{"compound": "Tl2Pt2O7", "space_group": "Fd-3m", "system": "Ge substituting for Tl, 1 in 8", "method": "DFT-r2SCAN", "substitution energy [eV]": -0.3}
{"compound": "CaYZn4 intermetallic", "space_group": "No. 71", "system": "(100) surface plane, 8.8 Å thin film", "method": "DFT (LDA)", "theoretical band gap [eV]": 0.0}
{"compound": "V6Ti2C4AsP3", "space_group": "No. 8", "method": "DFT-HSE06", "remark": "doubtful: the average over energy may be far from the value at the Fermi level itself, and can even change the other way", "density of states within about 0.4 eV of the Fermi level [states/eV per atom]": 0.285}
{"compound": "HfK2H2F4", "space_group": "No. 38", "method": "optB86b-vdW", "remark": "doubtful", "hole mass (harmonic mean over directions) [m_e]": 3.198}
{"compound": "CaMnSi2O6", "space_group": "C2/c", "system": "V substituting for Si, 1 in 8", "method": "DFT-PBEsol", "remark": "not the ground state", "net spin moment of the cell [μB]": 21, "largest spin moment on one atom [μB]": 4.240}
{"compound": "VSiGe", "space_group": "P3212", "method": "DFT-PBEsol", "volume [Å³/atom]": 13}
{"compound": "VS2N3Br2", "space_group": "No. 2", "system": "S_N^0 (site 2 of 3), 32-atom supercell", "method": "r²SCAN+D3(BJ)", "theoretical widest gap near the Fermi level [eV]": 0.683, "theoretical gap between filled and empty levels [eV]": 0.683}
{"compound": "Sr2Ag5Ga3 intermetallic", "space_group": "No. 115", "method": "DFT-r2SCAN", "lattice constant a [Å]": 4.378, "lattice constant c [Å]": 11.54}
{"compound": "V6Au intermetallic", "space_group": "No. 148", "system": "(10-10) surface plane, 12.9 Å thin film", "method": "DFT-HSE06", "density of states within about 0.2 eV of the Fermi level [states/eV per atom]": 0.659}
{"compound": "MgTl2MnF6", "space_group": "Fm-3m", "method": "DFT-r2SCAN", "largest spin moment on one atom [μB]": 4.453}
{"compound": "MgRhIn2", "space_group": "Cmcm", "system": "(001) surface, 4.2 Å film", "method": "DFT-PBEsol", "surface energy [J/m2]": 1.2}
{"compound": "PbO2", "space_group": "Pnma", "system": "(100) surface, 8.1 Å film", "measured": "bulk PbO2 (β, P42/mnm): optical gap = 1.7 eV", "method": "DFT-HSE06", "theoretical band gap [eV]": 0.8}
{"compound": "MoSSe", "space_group": "No. 58", "system": "2D sheet, N = 2 layers", "method": "HISS+SOC", "mean electron effective mass [m_e]": 0.38}
{"compound": "yttrium scandium aluminum nitride YSc2AlN4", "space_group": "No. 166", "system": "V_Al^0, relative to the pure elements, supercell of 32 atoms", "method": "DFT-PBEsol", "remark": "doubtful", "formation energy [eV]": 7.9}
{"compound": "rock salt InAs", "space_group": "No. 225", "system": "Ge_As, substituted fraction x = 1/16", "method": "DFT-r2SCAN", "density of states within about 0.4 eV of the Fermi level [states/eV per atom]": 0.513}
{"compound": "calcium hafnium zirconium nitride Ca3HfZr2N6", "space_group": "No. 12", "system": "(100) surface plane, 14.1 Å thin film", "method": "DFT (LDA)", "electron affinity [eV]": 3.1}
{"compound": "CaLa2Zn", "space_group": "P4mm", "system": "neutral La-on-Ca antisite, 32-atom cell, from the pure elements", "method": "MACE-MPA-0 (machine-learned potential)", "formation energy [eV]": -0.1}
{"compound": "cadmium mercury zinc selenide Cd2HgZn3Se6", "space_group": "No. 156", "system": "O_i^0, 36-atom supercell", "method": "RS-DDH", "theoretical widest gap near the Fermi level [eV]": 1.171, "theoretical gap between filled and empty levels [eV]": 1.171}
{"compound": "MnTiO3", "space_group": "Pnma", "system": "(100) surface, 10.6 Å film", "method": "DFT-PBEsol", "remark": "not the ground state", "ionization energy [eV]": 4.5}
{"compound": "La3Cu2 intermetallic", "space_group": "No. 139", "method": "DFT-r2SCAN", "formation energy [eV/atom]": -0.1}
{"compound": "indium nickel oxide InNiO3", "space_group": "No. 161", "system": "(11-20) surface plane, 5.2 Å thin film", "method": "DFT-PBEsol", "theoretical band gap [eV]": 0.2}
{"compound": "barium titanium rhodium phosphide BaTiRhP2", "space_group": "No. 119", "system": "(100) surface plane, 7.9 Å thin film", "method": "DFT-PBEsol", "mean distance to the nearest neighbour [Å]": 2.529, "distance between the film's outermost nuclei [Å]": 6.310, "shortest distance between two atoms [Å]": 2.255}
{"compound": "stannite SnHgCu2S4", "system": "Pb_Sn, substituted fraction x = 1/4", "method": "DFT-PBEsol", "substitution energy [eV]": 0.9}
{"compound": "PtPd9Au2 intermetallic", "space_group": "No. 123", "system": "V_Pd^0 (site 1 of 4), relative to the pure elements, supercell of 24 atoms", "method": "DFT-HSE06", "remark": "doubtful: it includes the strain energy of another functional's geometry", "formation energy [eV]": 1.0}
{"compound": "Rh4InSn6", "space_group": "I-42m", "system": "(001) surface, 4.8 Å film", "method": "DFT-r2SCAN", "surface energy [J/m2]": 1.1}
{"compound": "La2Pt3Sn", "space_group": "P63/mmc", "system": "Sb substituting for Sn, 1 in 6", "method": "MACE-MPA-0 (machine-learned potential)", "substitution energy [eV]": -0.6}
{"compound": "LaAgGa2Al intermetallic", "space_group": "No. 119", "system": "(100) surface plane, 8.5 Å thin film", "method": "SG4", "work function [eV]": 3.6}
{"compound": "calcium nickel oxide CaNi3O4", "space_group": "No. 223", "system": "V_Ni^0, 32-atom supercell", "method": "HISS", "net spin moment of the cell [μB]": 2, "largest spin moment on one atom [μB]": 1.042}
{"compound": "SrB2C2", "space_group": "I4/mcm", "method": "DFT-HSE06", "formation energy [eV/atom]": -0.3}
{"compound": "lanthanum yttrium oxide La5YO9", "space_group": "No. 157", "system": "Ca_La (7-fold site), substituted fraction x = 1/10", "method": "DFT-r2SCAN", "net spin moment of the cell [μB]": 1.001, "largest spin moment on one atom [μB]": 0.112}
{"compound": "Sc12TiAl3 intermetallic", "space_group": "No. 123", "system": "Ti_Al^0 (site 2 of 2), relative to the pure elements, supercell of 32 atoms", "method": "DFT-PBEsol", "formation energy [eV]": 1.7}
{"compound": "SnZrGe2Si4O16", "space_group": "No. 8", "method": "MACE-MPA-0 (machine-learned potential)", "formation energy [eV/atom]": -2.4}